When CoNi3Al4 (space group Im-3m) (double counting: fixed, bands: r2scan, kelvin: 600) is calculated with r2SCAN+DMFT at 600 K with a fixed double counting, paramagnetic, the DMFT spectral gap in the paramagnetic state is 0.0 eV, the DFT+DMFT mass enhancement factor is 1.41, the coefficient of the T-linear electronic heat capacity per formula unit in DMFT is 14.5 mJ/(mol K²), the largest dynamically screened local magnetic moment along a single axis in the paramagnetic phase (DMFT) is 0.35 μ_B and the max. local √⟨m_z²⟩ (DMFT) is 1.31 μ_B. We ran r2SCAN meta-GGA on Sr4Y4Mn2Fe3Zr3O24 (space group P2_1/c) and found that its largest altermagnetic splitting between spin-up and spin-down bands is 0.06 eV, its mean altermagnetic spin-splitting energy ⟨ΔE⟩ is 0.011 eV and its E(lowest non-altermagnetic order) − E(lowest altermagnetic order) is 0.0 meV per magnetic atom. We ran r2SCAN meta-GGA on AuTaO4 (space group Pbcm) and found that its volume per atom is 13 Å3/atom. When ScIrO4 (space group I4_1md) is calculated with r2SCAN meta-GGA, the total magnetic moment per atom is 0.0 Bohr magnetons per atom. When TiOs3O8 (space group Immm) is calculated with r2SCAN meta-GGA, the incompressibility is 275 GPa. We ran r2SCAN+rVV10 on AlCrO4F (space group C2/c) and found that its computed energy band gap is 2.7 eV. We ran r2SCAN meta-GGA on Ga2SiN3 (space group C2/m) and found that its volume per atom is 12 Å3/atom. When 2H α-In2Se3 (space group P63mc) is calculated with r2SCAN+rVV10, the total magnetic moment per atom is 0.0 Bohr magnetons per atom.